Calculated properties

thortveitite-type dizinc pyrophosphate by r²SCAN => least Grüneisen parameter of a zone-centre line above 50 cm⁻¹ -1.87, highest zone-centre line's Grüneisen parameter 0.87, highest zone-centre line's slope with pressure 7.32 cm⁻¹ per GPa, highest vibration at Γ, without the longitudinal shift 1120 cm⁻¹, slope with pressure of the highest Raman-active line 4.49 cm⁻¹ per GPa, bulk modulus under hydrostatic pressure 134 GPa